We ran PBEsol+SOC on MgPd2Sc3 (P4/mmm) and found that its electronic DOS in a window of about ±0.2 eV centered on the Fermi energy is 0.762 states/eV per atom. We ran PBEsol on Pt2Ta (Immm) and found that its electronic DOS in a window of about ±0.2 eV centered on the Fermi energy is 0.503 states/eV per atom, its Fermi velocity averaged over the Fermi surface is 6.282 10⁵ m/s, its Hill-averaged shear modulus GH is 122.4 GPa, its Hill-averaged Young's modulus is 321.2 GPa, its Drude plasma energy ħω_p averaged over directions is 6.137 eV and its ⟨ρλ⟩ (orientational average) is 9.207 10⁻¹⁶ Ω m². When S5SeTaTi2 (P3m1) is calculated with LDA, the electronic DOS in a window of about ±0.2 eV centered on the Fermi energy is 0.351 states/eV per atom. When GaHfIr2 (I4/mmm) is calculated with r2SCAN+D3(BJ), the electronic DOS in a window of about ±0.2 eV centered on the Fermi energy is 0.203 states/eV per atom and the Fermi velocity averaged over the Fermi surface is 9.406 10⁵ m/s. We ran r2SCAN on BCLa4Pd2Zn2 (I4/mmm) and found that its electronic DOS in a window of about ±0.2 eV centered on the Fermi energy is 0.581 states/eV per atom. We ran PBEsol on Ag2CdS4V (I-4) and found that its electronic DOS in a window of about ±0.2 eV centered on the Fermi energy is 0.351 states/eV per atom, its spin polarisation of the electronic states near the Fermi level is 99.12 % and its highest spin moment of any atom is 0.919 μB. We ran PBEsol on ordered Hf0.5Zr0.5MoN2 (P2/m) and found that its electronic DOS in a window of about ±0.2 eV centered on the Fermi energy is 0.302 states/eV per atom, its Hill-averaged shear modulus GH is 202.7 GPa, its Hill-averaged Young's modulus is 499.2 GPa, its Poisson's ratio (Voigt–Reuss–Hill average) is 0.232, its polycrystalline P-wave velocity is 7.627 km/s and its S-wave velocity of the polycrystalline material is 4.509 km/s. When C2NTi3 (P-3m1) (constrained to the Zr3C2N lattice) is calculated with HSE12s, the electronic DOS in a window of about ±0.2 eV centered on the Fermi energy is 0.223 states/eV per atom. We ran HSE06 on ordered Al0.5In0.375Ga0.125 (P4/mmm) and found that its electronic DOS in a window of about ±0.2 eV centered on the Fermi energy is 0.415 states/eV per atom. When BiPSc2 (P63/mmc) (P = 1.5 GPa) is calculated with LDA, the electronic DOS in a window of about ±0.2 eV centered on the Fermi energy is 0.633 states/eV per atom. We ran rev-vdW-DF2 on CHf4N (Cmmm) and found that its electronic DOS in a window of about ±0.2 eV centered on the Fermi energy is 0.487 states/eV per atom. When AuNiYZn (R3m) (under biaxial strain of +2.25% in the (0001) plane) is calculated with r2SCAN, the electronic DOS in a window of about ±0.2 eV centered on the Fermi energy is 0.559 states/eV per atom, the Fermi velocity averaged over the Fermi surface is 5.516 10⁵ m/s, the strain energy Es is 8.897 meV atom⁻¹ and the mean in-plane normal stress in the tension-positive convention is 3.322 GPa. We ran r2SCAN+SOC on BaBiAs (P21/m) (remark: doubtful) and found that its electronic DOS in a window of about ±0.2 eV centered on the Fermi energy is 0.338 states/eV per atom. We ran rMS-RPBEl on Rh2CuGe (Fm-3m) and found that its electronic DOS in a window of about ±0.2 eV centered on the Fermi energy is 0.378 states/eV per atom and its Fermi velocity averaged over the Fermi surface is 5.333 10⁵ m/s. When Ru2RhAl3 (Cmmm) is calculated with HSE06, the electronic DOS in a window of about ±0.2 eV centered on the Fermi energy is 0.299 states/eV per atom. When MnZnSn (P4/nmm) (on the lattice of MnZnGe) is calculated with r2SCAN, the electronic DOS in a window of about ±0.2 eV centered on the Fermi energy is 0.541 states/eV per atom, the spin polarisation of the electronic states near the Fermi level is -24.88 % and the highest spin moment of any atom is 3.283 μB. We ran r2SCAN on Co2PdPt5 (I4/mmm) (+1.2% [001] uniaxial strain) and found that its electronic DOS in a window of about ±0.2 eV centered on the Fermi energy is 0.776 states/eV per atom, its spin polarisation of the electronic states near the Fermi level is -19.94 %, its highest spin moment of any atom is 2.281 μB and its σ_uniaxial (tensile > 0) is 2.308 GPa. We ran HISS on GaGeMn (P4/nmm) (under biaxial strain of -2.4% in the (100) plane) and found that its electronic DOS in a window of about ±0.2 eV centered on the Fermi energy is 0.215 states/eV per atom, its spin polarisation of the electronic states near the Fermi level is 0.19 % and its highest spin moment of any atom is 4.099 μB. As measured, unstrained GaGeMn (Cu2Sb type, P4/nmm) has an ordered moment of 1.66 μB (for Mn, M(I) site). When Ag2Au3Sr (P6/mmm) is calculated with MS2, the electronic DOS in a window of about ±0.2 eV centered on the Fermi energy is 0.396 states/eV per atom. When 3R-NbS2 is calculated with LDA (VWN), the electronic DOS in a window of about ±0.2 eV centered on the Fermi energy is 0.942 states/eV per atom and the Fermi velocity averaged over the Fermi surface is 2.280 10⁵ m/s. When B6MgSc2 (P6/mmm) is calculated with PBEsol, the electronic DOS in a window of about ±0.2 eV centered on the Fermi energy is 0.239 states/eV per atom, the Hill-averaged shear modulus GH is 179.6 GPa, the Hill-averaged Young's modulus is 406.4 GPa, the C11 is 487.4 GPa, the C12 is 60.76 GPa and the C13 is 51.35 GPa. We ran LDA on Ga2In2N3Sb (R3m) and found that its electronic DOS in a window of about ±0.2 eV centered on the Fermi energy is 0.148 states/eV per atom. When PrIrSi (P4/nmm) is calculated with LDA+SOC (remark: 4f moments left out), the electronic DOS in a window of about ±0.2 eV centered on the Fermi energy is 0.719 states/eV per atom and the highest spin moment of any atom is 0.000 μB. We ran HSE03 on TiNb5 (Cmmm) and found that its electronic DOS in a window of about ±0.2 eV centered on the Fermi energy is 1.226 states/eV per atom.